First-principles data

A15 IrTi3, -1.6% uniaxial strain along [111]
functional: PBE
length of lattice vector a: 5.019 Å
ρ: 8.825 g/cc
average nearest-neighbour interatomic distance: 2.573 Å
shortest Ti–neighbor distance in the first coordination shell: 2.511 Å
maximum first-shell Ti–neighbour separation r_max: 3.108 Å
strain averaged over the two transverse directions: 0.878 %
measured: unstrained IrTi3 (A15, Pm-3n): a = 5.009 Å

Zr2Hf3N5 (space group R-3m, No. 166), -0.5% biaxial strain in the (0001) plane
functional: PBE
length of lattice vector a: 3.206 Å
c-axis lattice parameter: 39.75 Å
ρ: 11.09 g/cc
average nearest-neighbour interatomic distance: 2.256 Å
shortest Hf–neighbor distance in the first coordination shell: 2.231 Å
maximum first-shell Hf–neighbour separation r_max: 2.280 Å

Sn3S2Se4 (space group R3, No. 146), at 2 GPa
functional: PBE+D3(BJ)
length of lattice vector a: 6.503 Å
c-axis lattice parameter: 17.15 Å
ρ: 5.838 g/cc
average nearest-neighbour interatomic distance: 2.641 Å
shortest S–neighbor distance in the first coordination shell: 2.597 Å
maximum first-shell S–neighbour separation r_max: 2.602 Å

GaFe2P (space group P21, No. 4)
functional: PBEsol
length of lattice vector a: 4.505 Å
length of lattice vector b: 4.489 Å
c-axis lattice parameter: 4.512 Å
ρ: 7.747 g/cc
average nearest-neighbour interatomic distance: 2.243 Å
conventional-cell β: 93.77 degrees

W3MoSe6Te2 (space group P-6m2)
functional: rev-vdW-DF2
length of lattice vector a: 3.360 Å
c-axis lattice parameter: 26.65 Å
ρ: 8.774 g/cc
average nearest-neighbour interatomic distance: 2.580 Å

Al4TaTi (space group Amm2, No. 38), -1% biaxial strain in the (010) plane
functional: PBE
length of lattice vector a: 3.962 Å
length of lattice vector b: 3.959 Å
c-axis lattice parameter: 12.13 Å
ρ: 5.880 g/cc
average nearest-neighbour interatomic distance: 2.721 Å
shortest Ta–neighbor distance in the first coordination shell: 2.743 Å

high tridymite (SiO2)
functional: PBE
length of lattice vector a: 5.277 Å
c-axis lattice parameter: 8.612 Å
ρ: 1.922 g/cc
average nearest-neighbour interatomic distance: 1.615 Å
d_min(Si–any atom): 1.615 Å
measured: a = 5.01, c = 8.18 Å (α-tridymite, hexagonal cell), density = 2.2 g/cm³ (high tridymite, high-temperature form)

CuInS2 (space group C2/m)
functional: PBE
length of lattice vector a: 6.630 Å
length of lattice vector b: 3.663 Å
c-axis lattice parameter: 6.529 Å
ρ: 5.506 g/cc
average nearest-neighbour interatomic distance: 2.517 Å
conventional-cell β: 112.7 degrees
measured: CuInS2 (chalcopyrite, I-42d): density = 4.75 g/cm³